gas-phase ion-pair formation e⁻ + Ti(NMe2)2(OH)2 → Ti(NMe2)(OH)2⁺ + NMe2⁻ + e⁻ by ωB97M-V//ωB97X-D3(BJ) (remark: not checked against measurements) -> thermochemical reaction threshold ΔE(0 K) 9.10 eV
quartz (silicon(IV) oxide) (space group P3221, trigonal), fluorine–hydrogen defect pair (F(O)–H(i)), charge +1, spin 1/2, about C1 symmetry, nucleus: O with 2 Si at 1.61 to 1.62 Å, 2.48 Å from the atom with the most spin by r2SCAN on HSE06 geometries (remark: this charge is never the stable one) -> ¹⁷O NQCC -5.09 MHz, Voronoi atomic spin population ρ 0.016 electrons
gas-phase reaction Al(C2H5)2(dmap) → Al(C2H5)2 + dmap, dmap: 1-dimethylamino-2-propoxide by RPBE//PBE0-D3(BJ) (remark: not checked against measurements) -> reaction enthalpy at 298 K 433.5 kJ mol⁻¹
pristine TiC(100) against an amorphous SiO2 surface carrying 4.1 OH groups per nm², initial uptake of HfCl4 after the inhibitor (dimethylamino)trimethylsilane (100 Pa; a layer with a one-molecule gap in each cell wherever it stays), precursor partial pressure 10 Pa by transition-state theory on rev-vdW-DF2//r2SCAN+rVV10 (no better than guessing on published processes) (remark: this method missed its lab check on sticking probabilities; first steps on ideal surfaces, not a film's selectivity; one patch of a glass that a learned potential made; the slab has a lower form; this approach missed its lab check on selectivity; uptake on SiO2 may be too high; uptake on TiC(100) may be too high) -> log₁₀ of the uptake-rate ratio of TiC(100) to SiO2 at 150 °C 3.1, log₁₀ of the uptake-rate ratio of TiC(100) to SiO2 at 250 °C 3.4
gas-phase reaction Ru(CO)4(N2) → Ru(CO)3(N2) + CO by a collision-limit estimate on ωB97M(2)//PBE0-D3(BJ) (remark: not checked against measurements) -> upper limit of log10 k∞ (k∞ in s⁻¹) at 200 °C 5.3, upper limit of log10 k∞ (k∞ in s⁻¹) at 300 °C 7.6, upper limit of log10 k∞ (k∞ in s⁻¹) at 400 °C 9.2
C (space group Fd-3m), interstitial C next to interstitial C, charge +1, C2h symmetry, local vibrational mode: the 2nd highest of 5 found about its light atoms, shared by the defect's C and C by RPBE at r2SCAN's lattice (remark: the defect has a further local mode, which wasn't calculated) -> harmonic vibrational frequency 1941 cm^-1
ferroelectric orthorhombic hafnium(IV) oxide, fluorine–titanium defect pair (F(O)–Ti(Hf)), most favourable atomic arrangement for each defect charge by DFT-HSE06 (remark: the supercell may bias an open shell's anisotropy; not checked against measurements) -> (0/-1) charge transition level above the VBM at -1.5% hydrostatic volume change 4.971 eV, (0/-1) charge transition level above the VBM at +1.5% hydrostatic volume change 4.816 eV, (0/-1) charge transition level above the VBM at -2% biaxial strain in the (001) plane 4.989 eV, (0/-1) charge transition level above the VBM at +2% biaxial strain in the (001) plane 4.824 eV, ε(0/-1) − E_VBM under [100] uniaxial stress at -1% strain 4.882 eV, ε(0/-1) − E_VBM under [100] uniaxial stress at +1% strain 4.894 eV
amorphous indium gallium zinc oxide with an atomic ratio of In:Ga:Zn = 1:2:1, O atom (neighbours Ga at 1.83 Å (which has 4 O), Ga at 1.85 Å (4 O), Zn at 1.99 Å (4 O); 3.11 Å from the defect) at an O vacancy (charge +2; the missing O was bonded to 3 Ga; nearest metals Ga at 2.5 Å, Ga at 2.6 Å, Ga at 2.8 Å, Zn at 3.5 Å and Ga at 3.6 Å) by HSE06 ΔSCF on r2SCAN geometries (remark: not checked against measurements; a learned potential made the glass; includes a lasting rearrangement of the glass; without the cell's charged background, about 0.2 eV higher per unit of positive charge) -> ΔE_B(O 1s) with respect to the pristine-film O average 0.44 eV
free-standing (011) slab of monoclinic (P21/c) ZrO2 with 5 cation layers, before adsorption by r2SCAN+rVV10 (remark: not checked against measurements) -> in-plane polar displacement of cations relative to anions at the film centre (magnitude) 0.023 Å, magnitude of the cation off-centring relative to the anions, perpendicular to the surface, at the centre of the film 0.011 Å
peroxide center from intrinsic hole trapping (q = +2) in low-density amorphous InGaZnO4 at 5.24 g/cc, on atoms at most a few Å from an O site at the VB maximum, starting bond distances to Ga/Zn/Zn = 1.81/1.93/1.95 Å by DD-PBE0 (remark: a learned potential made the glass; not checked against measurements, and a related check on crystals missed; one site in one model) -> charge-state transition level (2+/0) under the CBM 2.56 eV, charge-state transition level (2+/0) referenced to the VBM 1.18 eV
amorphous Si3N4 surface with 4.3 NH2 nm⁻² and 4.3 NH nm⁻², reaction N-H* + HfCp2Me2 → N-Hf(C5H5)2Me* + CH4 (HfCp2Me2 = bis(cyclopentadienyl)dimethylhafnium) at a full inhibitor layer of acetic acid (bound by AcOH + NH2* → C2H3O2* + NH3; 4.3 per nm²), less one molecule per cell,, 1.16 nm² periodic slab model by HSE06-D3(BJ)//r2SCAN+rVV10 (remark: not checked against measurements; its edge-sharing tetrahedra may be unusually reactive; one patch of a glass that a learned potential made; the slab has a lower form) -> transition-state level, with the zero of energy at the separated reactants 0.71 eV, transition-state energy relative to the adsorbed state 1.65 eV, change in transition-state energy on inhibition, inhibited minus uninhibited, most favourable site on each surface 0.78 eV, E(adsorbed products) − E(separated reactants) -1.50 eV, reaction energy from the separated reactants to the separated products -1.33 eV
(100)-oriented Si0.5Ge0.5 with a 2×1 surface whose dimer atoms each carry one F, etch step F2(g) → F (on a further Si) + F (on the site's own Si and its neighbour Ge), with the surface's Si-Ge parted (the first reaction of F2 near the Si-Si back bond of (*Ge)(*GeF)(*Si)SiF), at a site with one Si that starts bonded to F at 1.59, Si at 2.35, Ge at 2.39 and Ge at 2.47 Å, 1.22 nm² cell by r2SCAN+rVV10 (remark: not checked against measurements; one random arrangement of the alloy) -> reactant adsorption energy (negative if bound) -0.26 eV, energy change on forming the product from the separated reactants -6.81 eV
gas-phase dissociative ionization e⁻ + GeMe(OMe)2 → GeMe(OMe) + OCH3⁺ (rearranged) + 2 e⁻ by PBE0-D3(BJ)//ωB97X-D3(BJ) (remark: not checked against measurements) -> thermochemical reaction threshold ΔE(0 K) 9.44 eV
O loss from CoO(acac)* to give Co(acac)* and O* on Co(0001), acac: acetylacetonate by rev-vdW-DF2 (remark: this method puts whole depositions too far uphill) -> reaction energy relative to isolated adsorbed species, without coadsorbate interactions 0.05 eV
isolated system of one neutral germanium atom and one neutral rhenium atom, spin-polarized (unrestricted), lowest state found by scalar-relativistic r2SCAN -> expectation value of S² at a separation of 0.35 Å 0.75, expectation value of S² at a separation of 0.4 Å 0.75, expectation value of S² at a separation of 0.45 Å 0.76, expectation value of S² at a separation of 0.5 Å 0.75, expectation value of S² at a separation of 0.6 Å 0.75, expectation value of S² at a separation of 0.7 Å 0.75
bare Si(001)-2×1 surface with one Ga atom buried just below the reaction site, reaction Si2H6(g) → Si2H5* + H* (dissociative adsorption) at the two atoms of one dimer (bare Si and bare Si), 2.36 nm² simulation cell by transition-state theory on RPBE//r2SCAN+rVV10 (remark: r2SCAN+rVV10 missed its lab check on barriers) -> log10 of the rate in s⁻¹ per unoccupied site for gas-phase reactant at 1 Torr crossing the barrier at 400 °C -1.6, log10 of the rate in s⁻¹ per unoccupied site for gas-phase reactant at 1 Torr crossing the barrier at 600 °C -1.0, log10 of the rate in s⁻¹ per unoccupied site for gas-phase reactant at 1 Torr crossing the barrier at 800 °C -0.5, log10 of the rate in s⁻¹ per unoccupied site for gas-phase reactant at 1 Torr crossing the barrier at 1000 °C -0.2
Mo(110) with adsorbed CHCHC(O)CCHC by RPBE//rev-vdW-DF2 (remark: the same calculation in rev-vdW-DF2 missed its lab check) -> ΔE_f (vs. CH4(g), H2O(g), H2(g)) 7.18 eV
TaF5 on clean NiSi(010) (Pnma setting, b the shortest axis), coverage 0.89 per nm², reacted: split into TaF4 (on Si) and F (on Si), 1 Ta-F bond opened by r2SCAN+rVV10 (remark: not checked against measurements; the thin slab distorts; counts from the monomer, though the vapour can be largely dimers; other products may be lower) -> adsorption energy of the reacted state relative to the gas-phase molecule (negative if exothermic) -1.89 eV
amorphous In-Ga-Zn oxide (In:Ga:Zn = 4:2:3), O atom (bonded to 2 In and 1 Ga; 3.70 Å from the defect) at interstitial H (charge +1; as a hydroxyl; nearest metals Zn at 2.3 Å, In at 2.4 Å, Ga at 2.5 Å, Zn at 2.7 Å and In at 3.0 Å) by DFT-r2SCAN (remark: such values missed their lab check; a learned potential made the glass; includes a lasting rearrangement of the glass) -> ¹⁷O QCC (C_Q) 5.98 MHz, asymmetry parameter of the nuclear quadrupole interaction 0.18
the aqueous cleavage of the B-N bond of B(OH)2-NHB(NH2)2 (a cluster model of boron nitride) by HF with H3O⁺, 3 further explicit waters, etchant at 1 mol/L, its parts already together, associative path by ωB97M-V/C-PCM//B3LYP-D4 (remark: this method missed its lab check) -> Gibbs free energy of activation ΔG‡ at 25 °C for the greatest climb from the reactants or any previously reached minimum 48.5 kJ mol⁻¹, log10 of the per-bond transition state theory rate in s⁻¹ at 25 °C with 1 M preformed etchant complex 4.3
N in place of one Rh atom 5.2 Å below the Rh(110) surface, N relaxes off the site by rev-vdW-DF2 -> vertical position of N above the clean surface's outermost atoms -3.95 Å, N displacement from the ideal lattice site 1.82 Å, minimum N–Rh interatomic distance 1.96 Å, Bader net atomic charge Q(N) -0.77 e, Δr_max (host atoms) 0.10 Å
the aqueous cleavage of the Si-Cl bond of SiCl(OH)2-Cl by water (helped by HF), 3 further explicit waters, etchant at 1 mol/L, associative path by PBE0-D3(BJ)/SMD//B3LYP-D4 (remark: this method missed its lab check) -> G(reactant complex) − G(separated reactants) at 25 °C 9.2 kJ mol⁻¹, ΔG‡(TS1) vs. separated reactants (Si–O formation, 25 °C) 50.5 kJ mol⁻¹, ΔG of the adduct intermediate with respect to the separate reactants at 25 °C 28.5 kJ mol⁻¹, free energy of the second transition state (Si–Cl bond breaking and 3 hydrogen transfers) with respect to the isolated reactants at 25 °C 35.8 kJ mol⁻¹, relative Gibbs energy of the post-reaction complex (25 °C, separated reactants as zero) -19.9 kJ mol⁻¹
amorphous indium gallium zinc oxide with an atomic ratio of In:Ga:Zn = 1:3:2, O atom (bonded to 1 In and 2 Ga; 3.79 Å from the defect) at an O vacancy holding one H (charge -1; as H on metal; the missing O was bonded to 3 Ga; nearest metals Ga at 1.6 Å, Ga at 1.8 Å, Ga at 2.1 Å, Ga at 3.4 Å and Ga at 3.6 Å) by DFT-r2SCAN (remark: not checked against measurements; a learned potential made the glass; metals trap two of the electrons, and in HSE06 such forms are almost never as stable as charge +1; without the cell's charged background, about 0.2 eV higher per unit of positive charge; with the core hole its sign may differ) -> O 1s binding energy shift in the initial-state approximation, relative to the O mean in the pristine film 0.00 eV, O 1s binding energy shift in the initial-state approximation, relative to the same atom without the defect 0.00 eV
HI adsorbed on bare TiN(100), coverage 0.86 per nm², intact by r2SCAN+rVV10 (remark: the program warned about an electronic state; at best metastable, as a reacted form is lower in r2SCAN+rVV10) -> adsorption-induced deformation energy of the surface 0.01 eV, adsorbate distortion energy 0.01 eV, interaction term of the adsorption energy, with adsorbate and surface in their deformed geometries -0.45 eV, nonlocal correlation contribution to the adsorption energy (dispersion) -0.21 eV, ΔZPE of adsorption 0.03 eV, highest normal-mode wavenumber of the adsorbate in the harmonic approximation 2135 cm^-1